Computed values

Task: estimate the HSE06 ΔSCF on r²SCAN+rVV10 geometries result for a surface Si atom (bonded to 3 Si, and to O of the adsorbate; 2.0 Å below the adsorbate-free surface's top heavy atom) beside reacted N2O (turned into CH3N2O (with CH3 from the slab, on Si)) on CH$_3$-terminated Si(111) (one CH$_3$ per surface Si atom) (coverage 0.87 per nm²) (remark: other products may be lower).
Answer: Si 2p3/2 BE (vs. E$_{vac}$ of the adsorbate-free surface, one-point calibration to experiment) 104.05 eV and Si 2p3/2 BE shift from the substrate signal 0.91 eV